freestanding ZrO2 membrane with (100) faces and 6 cation layers, derived from the polar oIII polymorph (Pca2_1), polar axis along c, 1×2 cell, no passivation, 1 Zr replaced by Nb and 1 O replaced by N per 51 Å² cell, dopants in the second cation layer from the surface | one-shot HSE06 on r²SCAN+rVV10 orbitals and geometries (remark: the same calculation in r2SCAN+rVV10 missed its lab check; the doped film is only metastable with the dopants in the middle) | E_seg, energy with the dopant at the segregated site minus that with it at the film center: -0.135 eV per Nb
a free-standing (001) film of 6 cation layers cut from polar orthorhombic (Pca21) HfO2, polar axis c, 1×2 cell, with 2 × (OH⁻ added on the positive face and H⁺ added on the negative face), doped with 1 Nb for Hf and 1 N for O per 52 Å² cell, dopants in the outermost cation layer at the polarization's negative face | r²SCAN on r²SCAN+rVV10 geometries (remark: the same calculation in r2SCAN+rVV10 missed its lab check) | E_seg, energy with the dopant at the segregated site minus that with it at the film center: -1.393 eV per Nb